- trigonal yttrium oxyfluoride, gold interstitial defect: r2SCAN Bader charge on Au for defect charge state q = +4 1.15 e, Bader charge on Au for defect charge state q = +3 0.99 e, Bader charge on Au for defect charge state q = +1 0.42 e
- zinc blende AlN with Y on 25% of the cation sites, stress-free, one quasi-random Al36Y12N48 cell: PBEsol (remark: not checked against measurements) E − Ewz 20.9 meV per formula unit
- the aqueous equilibrium [HfCl3(H2O)4]⁺ + Cl⁻ ⇌ [HfCl4(H2O)2] + 2 H2O: r2SCAN-D4/SMD//B3LYP-D4 with 12 explicit outer waters (remark: the same calculation in ωB97M-V/SMD missed its lab check; the method's mean absolute error on like measurements is 2.9 log units) log10 of the stability constant at 25 °C -2.0
- amorphous multicomponent oxide with In, Ga and Zn cations in a mole ratio of 1:3:6, Zn atom (bonded to 4 O; 3.70 Å from the defect) at an O vacancy (charge +2; the missing O was bonded to 2 Ga and 2 Zn; nearest metals Zn at 2.1 Å, Ga at 2.5 Å, Zn at 2.5 Å, Ga at 3.3 Å and Ga at 3.3 Å): r2SCAN (remark: such values missed their lab check; a learned potential made the glass; includes a lasting rearrangement of the glass) QCC C_Q for Zn-67 14.2 MHz, EFG asymmetry parameter η 0.84